## hydroxylated α-Al2O3(0001), with 15.3 bridging OH per nm², reaction O-H* + SbCl3 → O-SbCl2* + HCl (first ligand exchange), 1.37 nm² cell
r2SCAN+rVV10 results
d(Sb-O) of the new bond, product: 1.94 Å